## 2H-MoS2 (P63/mmc) with I on 2.08% of the S sites (7.7×10²⁰ cm⁻³), bulk layered crystal, periodic array of neutral dopants, at the undoped r2SCAN+rVV10 lattice, no spin-orbit coupling
HSE06 on r²SCAN+rVV10 geometries results
remark: not checked against measurements; its carriers are neither clearly free nor bound
doping-induced conduction band edge shift ΔEc for the lowest split level (majority spin): -0.485 eV
spectral weight of the lowest majority-spin level of the split conduction band minimum: 19 %
energy shift upon doping of the second-lowest majority-spin level of the split conduction band minimum: -0.031 eV
w2 of the split conduction band minimum (majority spin): 66 %
doping-induced energy shift of the 3rd-lowest sublevel of the split conduction band edge, majority spin: 0.066 eV
spectral weight of the third-lowest component of the split conduction band edge, spin majority: 7 %

## P6₃mc phase of InN with 2.78% of its indium atoms replaced by carbon (8.9×10²⁰ cm⁻³), periodic array of neutral dopants, undoped r2SCAN lattice, site symmetry m, no SOC
TASK on r²SCAN geometries results
remark: not checked against measurements; the conduction band edge is ill-defined
change in energy on doping of the lowest level arising from the conduction band edge splitting: -0.302 eV
spectral weight of the lowest level of the split conduction band edge: 25 %
change in energy on doping of the second-lowest level arising from the conduction band edge splitting: -0.061 eV
spectral weight of the second-lowest level of the split conduction band edge: 67 %

## diamond-cubic Ge (Fd-3m) with 3.12% of its atoms replaced by S (1.4×10²¹ cm⁻³), periodically doped with neutral impurities, r2SCAN cell parameters from before doping, excluding SOC, CB edge read at the L point
DFT (r2SCAN) results
remark: not checked against measurements; its carriers are neither clearly free nor bound; the conduction band edge is ill-defined
change in energy on doping of the lowest level arising from the conduction band edge splitting: -0.784 eV
spectral weight of the lowest level of the split conduction band edge: 20 %
change in energy on doping of the second-lowest level arising from the conduction band edge splitting: -0.071 eV
spectral weight of the second-lowest level of the split conduction band edge: 72 %

## cubic diamond (Fd-3m) with 1.56% substitution of C by Sb (dopant density 2.8×10²¹ cm⁻³), neutral dopants in a periodic supercell, undoped r2SCAN lattice parameters, without SOC
LAK on r²SCAN geometries results
remark: not checked against measurements
change in energy on doping of the lowest level arising from the conduction band edge splitting: -0.326 eV
spectral weight of the lowest level of the split conduction band edge: 48 %
change in energy on doping of the second-lowest level arising from the conduction band edge splitting: -0.064 eV
spectral weight of the second-lowest level of the split conduction band edge: 46 %

## rutile-phase GeO₂ (space group P42/mnm) with 6.25% of the Ge atoms replaced by Ta (2.2×10²¹ cm⁻³), neutral dopants in a periodic supercell, undoped r2SCAN lattice parameters, without SOC
LAK on r²SCAN geometries results
remark: not checked against measurements; the conduction band edge is ill-defined
doping-induced conduction band edge shift ΔEc for the lowest split level (majority spin): 0.085 eV
spectral weight of the lowest majority-spin level of the split conduction band minimum: 11 %
energy shift upon doping of the second-lowest majority-spin level of the split conduction band minimum: 0.289 eV
w2 of the split conduction band minimum (majority spin): 81 %

## Si (Fd-3m) doped with 1.56 at.% substitutional Se (7.7×10²⁰ cm⁻³), neutral dopants in a periodic supercell, undoped r2SCAN lattice parameters, without SOC
TASK on r²SCAN geometries results
remark: not checked against measurements; its carriers are neither clearly free nor bound; the conduction band edge is ill-defined
change in energy on doping of the lowest level arising from the conduction band edge splitting: -0.302 eV
spectral weight of the lowest level of the split conduction band edge: 49 %
change in energy on doping of the second-lowest level arising from the conduction band edge splitting: 0.001 eV
spectral weight of the second-lowest level of the split conduction band edge: 23 %
shift of the third-lowest component of the split CBM relative to the undoped CBM: 0.277 eV
SW of the third-lowest conduction-band-edge sublevel: 25 %

## cubic In₂O₃ (space group Ia-3) in which Se replaces 3.12% of the In atoms (9.5×10²⁰ cm⁻³), neutral dopant in a periodic supercell, site coordinated by 6 O, undoped r2SCAN lattice parameters, site symmetry 1, without SOC
DFT (r2SCAN) results
remark: not checked against measurements; another form is close in energy, and other methods may prefer it
change in energy on doping of the lowest level arising from the conduction band edge splitting: -1.364 eV
spectral weight of the lowest level of the split conduction band edge: 15 %
change in energy on doping of the second-lowest level arising from the conduction band edge splitting: 0.181 eV
spectral weight of the second-lowest level of the split conduction band edge: 79 %

## Se-doped GaSb (F-43m, 6.25% of Sb sites substituted, 1.1×10²¹ cm⁻³), periodically repeated neutral impurity, at the pure host's r2SCAN+rVV10 lattice constants, SOC not included
DFT (r2SCAN) results
remark: not checked against measurements
change in energy on doping of the lowest level arising from the conduction band edge splitting: -0.381 eV
spectral weight of the lowest level of the split conduction band edge: 84 %
change in energy on doping of the second-lowest level arising from the conduction band edge splitting: 0.758 eV
spectral weight of the second-lowest level of the split conduction band edge: 10 %